Simulation summary

Crystal & System & Method & Remark & Etch product desorption energy [eV] \\
\hline
a-HfO2 with 6.7 F/nm² & reaction Hf(NMe2)4* → Hf vacancy + Hf(NMe2)4(g) at a top Hf atom (originally bonded to 5 F and 1 O), 1.19 nm² surface cell & ωB97M-V//r2SCAN+rVV10 & not checked against measurements; a state may be metastable; one patch of a glass that a learned potential made; the surface is metastable, as it has a lower form & 4.07 \\
α-AlF3(01-12) decorated with a single added AlF3 unit & reaction Al(NH3)2* + 3 F* → AlF3(NH3)2(g) at the added Al atom (originally bonded to 5 F), 1.92 nm² surface cell & r2SCAN+rVV10 & not checked against measurements; a state may be metastable & 3.67 \\
pristine α-Al2O3(0001) & reaction Al(Me2amd)3* + 3 H* (on O) → Al vacancy holding 3 H + Al(Me2amd)3(g) (Me2amd = N,N'-dimethylacetamidinate) at a top Al atom (originally bonded to 3 O), 1.37 nm² surface cell & r2SCAN+rVV10 & not checked against measurements; a state may be metastable & 4.25 \\